DFT results

| formula | symmetry | system | theory | remark | result |
|---|---|---|---|---|---|
| Ag<sub>2</sub>LuMg | P4/mmm | - | GGA-PBEsol | - | cell volume per atom 19.8 Å³/atom |
| KAuBa2Sb2 | P-6m2 | - | GGA-PBEsol | - | cell volume per atom 33.9 Å³/atom |
| triniobium aluminide | P4/mmm | - | AM05 | - | density of electronic states g(E) within roughly 0.2 eV on either side of the Fermi level 0.692 states/eV per atom |
| Sn2GeSi5 | Amm2 | - | PET-MAD-S 1.6 (machine-learned potential) | - | heat of formation 0.12 eV per atom |
| Mg<sub>3</sub>O<sub>4</sub>Zn | Pmmm | (100) plane strained biaxially by +2%, remaining dimensions unchanged | GGA-PBEsol | without LO-TO splitting | highest phonon wavenumber at q = 0 (without LO–TO splitting) 544 cm-1 |
| In<sub>2</sub>N<sub>5</sub>Sc<sub>3</sub> | Immm | - | SevenNet-0 (machine-learned potential) | - | heat of formation -1.08 eV per atom |
| Ag<sub>2</sub>Pd<sub>2</sub>Sn<sub>3</sub> | Amm2 | - | HSE | - | calculated energy band gap 0.00 eV |
| Hf4Ru3Co | Pmmm | - | PBEsol+DMFT | - | largest local d moment surviving at long times in the paramagnet 0.574 μ_B; largest equal-time local magnetic moment of any d shell 1.511 μ_B; mass enhancement m*/m 1.521 |
| NbRu7 | Fm-3m | - | PET-OMat-S (machine-learned potential) | - | heat of formation 0.02 eV per atom |
| InAlTe2 | Cm | - | GAM | doubtful: it relaxed to a cell whose proportions differ from the given one's by over 8% | calculated energy band gap 1.22 eV |
| CrF<sub>6</sub>Tl | R-3 | at the lattice parameters of MoTlF<sub>6</sub> | r²SCAN | doubtful | C<sub>44</sub> 48.48 GPa; Poisson's ratio from the Hill-averaged bulk and shear moduli 0.169; longitudinal wave velocity of the polycrystalline aggregate 4.340 km/s; transverse sound velocity v<sub>t</sub> of the polycrystalline aggregate 2.739 km/s; Debye temperature from elastic constants 342.8 K |
| MnFe3Al4 | P4/mmm | - | HSE | doubtful: it relaxed to a cell whose proportions differ from the given one's by over 8% | cell volume per atom 13.8 Å³/atom |
| CoNbRu | P6<sub>3</sub>/mmc | - | AM05 | - | heat of formation -0.20 eV per atom |
| sodium chloride | R3m | at the lattice parameters of AgCl | GGA-PBEsol | - | mean nearest-neighbour (NN) spacing 2.545 Å; average distance from the Na site to its 4 nearest neighbors 2.548 Å |
| C10H16N2Se2 | P-1 | at 1 GPa | HSE06+BSE | - | electron–hole binding energy of the lowest direct excitonic state 1.081 eV; lowest bright exciton energy 2.755 eV |
| AuNbRhZn | I-4m2 | - | BEEF-vdW | - | density of electronic states g(E) within roughly 0.2 eV on either side of the Fermi level 0.991 states/eV per atom; average band velocity magnitude at E<sub>F</sub> 2.142 10⁵ m/s |
| NaGaTe2 | R-3m | on the lattice of NaScTe2 | GGA-PBEsol | - | reflectance at 589 nm 38.71 %; refractive index at 589 nm 3.746; k (589 nm) 1.387; refractive index at 193 nm 1.016; k (193 nm) 2.050 |
| AgKRbSb | P-6m2 | at the lattice parameters of RbKNaSb | TASK | - | calculated E<sub>g</sub> (direct) 0.247 eV |
| CdCoO<sub>2</sub> | P4/mmm | - | GGA-PBEsol | - | density of electronic states g(E) within roughly 0.2 eV on either side of the Fermi level 1.123 states/eV per atom; average band velocity magnitude at E<sub>F</sub> 1.041 10⁵ m/s; spin polarization near the Fermi level -95.65 %; polycrystalline shear modulus in the Voigt-Reuss-Hill approximation 38.19 GPa; E<sub>VRH</sub> 106.5 GPa; C<sub>11</sub> 225.9 GPa |
| Br<sub>4</sub>Cl<sub>2</sub>KLiTe | C2 | - | DFT-LDA | - | CBM effective mass 1.00 m_0 |
| Ir5Co7 | P3m1 | - | TM | not the ground state; doubtful: it includes the strain energy of another functional's geometry | heat of formation 0.07 eV per atom |
| CrO<sub>6</sub>Sr<sub>2</sub>Ta | Fm-3m | spin-polarized, FM | GGA-PBEsol | - | net magnetic moment μ 0.30 μ_B/atom |
| In<sub>4</sub>SSe | R-3m | - | OFR2 | - | calculated energy band gap 0.00 eV |
| SSeU | Pnma | uniaxial strain ε = +0.5% along [100] | GGA-PBEsol | - | density of electronic states g(E) within roughly 0.4 eV on either side of the Fermi level 1.927 states/eV per atom; spin polarization near the Fermi level 91.86 %; max. atomic spin moment m<sub>s</sub> 1.792 μ_B; E<sub>strained</sub> − E<sub>unstrained</sub> 0.200 meV atom⁻¹; stress along the uniaxial loading direction (positive for tension) 0.492 GPa |